Computed values

orthorhombic Ti$_2$Ca$_2$SrO$_7$ [Cmc2$_1$] was studied in HSE06, where its volume equals 12.2 Å3/atom.
Within DD-RSH-CAM with spin-orbit coupling, tetragonal SrLi$_2$SiSe$_4$ [I$\bar{4}$2m] is found to have a theoretical energy by which the lowest direct gap exceeds the band gap with the DD-RSH-CAM functional of 0.00 eV.
calcite-type vanadium borate was studied in r2SCAN+U with independent particles and r2SCAN+U's gap, at long wavelengths, where its long-wavelength birefringence in the independent-particle approximation equals 0.056 and its index of refraction n(λ → ∞) at the independent-particle level equals 2.16.
tetragonal Lu$_2$Ba$_3$O$_7$ [I4/mmm] was studied in r²SCAN, where its theoretical density equals 7.24 g/cc, its E$_{hull}$ (compound itself excluded from the hull) equals 71 meV atom⁻¹, its energy of cohesion equals 5.89 eV atom⁻¹ and its N(E$_F$) equals 0.33 per eV per atom.
Within r2SCAN+rVV10, the (001) surface of BaAu2GeSe4 [I222] is found to have a surface energy γ of 0.30 J/m2.
tetragonal Ir$_4$Fe$_5$ [I4/mmm] was studied in r²SCAN, where its ⟨σ$_{abs}$⟩/V over the 400–700 nm band for a small sphere in H₂O equals 8.8 μm² per μm³.
tetragonal Ti$_2$SrRaO$_6$ [I4mm] was studied in HSE06 (remark: without LO-TO splitting), where its highest Γ-point phonon frequency equals 815 cm⁻¹.
rhombohedral barium orthovanadate [R$\bar{3}$m] was studied in perturbation theory (r2SCAN), where its high-frequency dielectric constant used as input to AMSET equals 3.7.